The reaction Cl* + Hf(NEtMe)4 → NEtMe* + HfCl(NEtMe)3 (Hf(NEtMe)4 = tetrakis(ethylmethylamido)hafnium) on β-Si3N4(0001) with Cl and NH coverages of 6.0 and 6.0 nm⁻² (surface cell area 1.50 nm²) was studied in r²SCAN+rVV10 (remark: not checked against measurements), where its energy of the adsorbed products relative to the separated reactants equals -1.52 eV, its reaction energy to the fully separated products, referenced to the separated reactants equals -0.88 eV and its energy cost of desorbing the volatile by-product equals 0.64 eV.
Within transition-state theory on rev-vdW-DF2//r²SCAN+rVV10, the reaction C6H15Si* + H2O → C6H16OSi + H* at a full inhibitor layer of butyl(dimethylamino)dimethylsilane (bound by SiMe2(nBu)(NMe2) + H* → SiC6H15* + C2H7N; 2.1 per nm²) on amorphous SiO2 surface bearing 4.1 OH groups per nm² (cell footprint 1.45 nm², gas pressure set to 10 Pa) (remark: r2SCAN+rVV10 missed its lab check on layers' densities and losses; a higher saddle may lie on the way; one patch of a glass that a learned potential made; the slab has a lower form) is found to have an Arrhenius activation energy of the surface reaction starting from the adsorbed state at 250 °C of 1.32 eV, a log10 k_fwd (k_fwd in s⁻¹, adsorbed reactant) at 250 °C of -0.4, a decadic logarithm of the reverse reaction rate constant, k in s⁻¹, at 250 °C of 0.6 and a log10 of the reaction probability per surface collision at 250 °C of -14.0.